Calculated properties

Calculations on a Si substitutional on Ga paired with a vacancy on the As sublattice in gallium arsenide (charge 0, atom: As with 1 Si at 2.46 Å and 3 Ga at 2.46 to 2.47 Å, 2.5 Å from the defect) with r2SCAN (remark: the vacancy's electrons may be shared out unevenly) yield a Bader charge of As (ground state) of -0.73 e and a change in the Bader charge of As (from the perfect crystal) of -0.06 e.